Ag2ScInBr6 (R3) was studied in HSE06, where its calculated band gap equals 3.2 eV.

Within PBEsol, ordered Ge0.3Si0.7 (I-4m2) is found to have a calculated smallest direct gap of 0.298 eV.

Within optB88-vdW, Ta2Ti2W (I4mm) is found to have a calculated band gap of 0.0 eV.

InO4W (Cmmm) (+2% biaxial strain parallel to (001)) was studied in PET-MAD-S 1.6 (machine-learned potential), where its energy relative to the unstrained cell equals 11.12 meV/atom and its mean in-plane stress, positive in tension equals 7.456 GPa.

Ga2SiS (I-42d) (+2% uniaxial strain along [100]) was studied in LDA, where its volume equals 21 Å³ per atom.

Hf3FeAl4 (P4/mmm) was studied in MS-B86bl, where its volume equals 17 Å³ per atom.

Within PBE0, ordered GaI0.5Br1.5 (Cm) (remark: doubtful: it includes the strain energy of another functional's geometry) is found to have an energy of mixing from GaI2 and GaBr2 in the C2/m structure of 3.431 meV/atom.

GePtTa (P2_1/m) (in the unit cell of VPtGe) was studied in PBEsol (remark: without LO-TO splitting), where its highest zone-center phonon equals 286 cm⁻¹.

ordered AgIn0.5Al0.5SSe (C2) was studied in HSE06, where its volume equals 25 Å³ per atom.

ordered Mg0.5Zn0.5O (I4_1/amd) (-0.8% strain applied along the [001] axis) was studied in PET-MAD-S 1.6 (machine-learned potential), where its volume equals 10 Å³ per atom.

Within HSE06+D3(BJ), Si2TaTe2Zr (Imma) is found to have a formation energy of -0.8 eV per atom.

AgMgRuSi (F-43m) was studied in r2SCAN, where its electrons' mean free path at 300 K equals 5.562 nm.

Within HSE12, Sr2CaMg3 (P4/mmm) is found to have a calculated band gap of 0.0 eV.

Within CHGNet 0.3.0 (machine-learned potential), FeO3Sc (R-3c) is found to have a lowest optical phonon at the zone centre (negative if imaginary) of -257.0 cm⁻¹.

ordered Sc0.4In0.4Al0.2N (R-3m) was studied in PBEsol, where its elastic constant C13 equals 102.1 GPa, its elastic constant C33 equals 406.2 GPa, its elastic constant C44 equals 106.8 GPa, its Poisson's ratio (Hill average) equals 0.258, its longitudinal speed of sound in a polycrystal equals 7.672 km/s and its transverse speed of sound in a polycrystal equals 4.383 km/s.

Zn2STe (P3m1) (-1.2% biaxial strain in the (11-20) plane) was studied in HISS, where its calculated smallest direct gap equals 1.558 eV, its energy relative to the unstrained cell equals 2.559 meV/atom and its mean in-plane stress, positive in tension equals -1.437 GPa.